{"formula": "amorphous SiO2 with 4.1 Si-CH3 per nm²", "case": "Ta atom (bonded to 5 Cl, and to O of the surface) of intact adsorbed TaCl5, coverage 0.69 per nm²", "xc": "HSE06 ΔSCF on r²SCAN+rVV10 geometries", "remark": "not checked against measurements; one small patch, and a learned potential made the glass; less sure for a transition metal in a compound", "Ta 4f7/2 binding energy shift relative to Ta bonded to 5 Cl in gas-phase TaCl5 [eV]": -1.36}
{"formula": "H transfer from adsorbed SiH2F2 to the Si/Ti-terminated C54-TiSi2(131) surface (unit cell with a < b < c) to give SiHF2* and H*", "xc": "harmonic transition-state theory on rev-vdW-DF2", "remark": "this method missed its lab check on barriers", "log10(kf/s⁻¹) at 200 °C": 13.0, "log10(kf/s⁻¹) at 300 °C": 13.1, "log10(kf/s⁻¹) at 400 °C": 13.1, "log10 of the site-normalized backward rate constant in s⁻¹ at unit coverages, 300 °C": 8.8, "log10 of the reaction probability per incident gas molecule at 300 °C": 0.0}
{"formula": "AlMe3 adsorbed on Ge(100)-(2×1), with one OH and one H on each dimer, and every OH on the same side of the row", "case": "coverage 0.78 per nm², reacted: split into AlC2H7O (with OH from the surface, on O) and CH3 (on Ge), 1 Al-C bond opened", "xc": "HSE06-D3//r²SCAN+rVV10", "remark": "not checked against measurements; counts from the monomer, though the vapour can be largely dimers; other products may be lower", "adsorption energy of the reacted state relative to the gas-phase molecule (negative if exothermic) [eV]": -2.73}
{"formula": "surface reaction MoCl5* + B* ⟶ MoCl4* + BCl* on the Mo(110) slab", "xc": "optB88-vdW//rev-vdW-DF2", "remark": "the same calculation in rev-vdW-DF2 missed its lab check; a lower path, on which other bonds change too, may exist; only an estimate, as no saddle converged", "activation barrier from reactants adsorbed at infinite separation [eV]": 0.68}
{"formula": "amorphous InGaZnO4 of low density (4.75 g/cm³)", "case": "O atom (of a hydroxyl; neighbours Ga at 1.89 Å (which has 4 O), In at 2.17 Å (5 O); H at 0.977 Å; 0.98 Å from the defect) at interstitial H (charge +1; as a hydroxyl; nearest metals Ga at 2.5 Å, Ga at 2.7 Å, In at 2.8 Å, Ga at 3.3 Å and Ga at 3.9 Å)", "xc": "LAK on r²SCAN geometries", "remark": "such values missed their lab check; a learned potential made the glass; includes a lasting rearrangement of the glass; the sign means little, as η is near 1", "¹⁷O C_Q [MHz]": -5.84, "quadrupole asymmetry parameter η": 0.86}
{"formula": "zinc-blende GeSi", "case": "Na replacing Si, with the pure elements as reservoirs", "xc": "HSE", "remark": "not converged with the cell's size; not checked against measurements", "defect formation enthalpy with the Fermi energy at midgap [eV]": 3.48, "equilibrium charge state for a mid-gap Fermi level [e]": 0.00, "energy of formation for net charge +1 with the electron chemical potential at the VBM [eV]": 3.13, "energy of formation for net charge 0 with the electron chemical potential at the VBM [eV]": 3.48, "energy of formation for net charge -2 with the electron chemical potential at the VBM [eV]": 4.97, "energy of formation for net charge -3 with the electron chemical potential at the VBM [eV]": 6.07}
{"formula": "amorphous In-Ga oxide (In:Ga = 1:1)", "case": "Ga atom (bonded to 4 O; 3.04 Å from the defect) at interstitial H (charge +1; as a hydroxyl; nearest metals In at 2.6 Å, Ga at 2.8 Å, In at 2.8 Å, Ga at 3.0 Å and Ga at 3.0 Å)", "xc": "r²SCAN", "remark": "such values missed their lab check; a learned potential made the glass", "⁷¹Ga NMR quadrupolar coupling parameter C_Q [MHz]": 18.4, "quadrupole asymmetry parameter η": 0.13}
{"formula": "AlH(CH3)F/RuAl(100) (Al-terminated)", "xc": "RPBE//rev-vdW-DF2", "remark": "the same calculation in rev-vdW-DF2 missed its lab check", "adsorption energy ΔE_ads (exothermic negative) [eV]": -1.77, "formation energy w.r.t. Al(s) + CH4(g) + HF(g) + H2(g) [eV]": -1.98}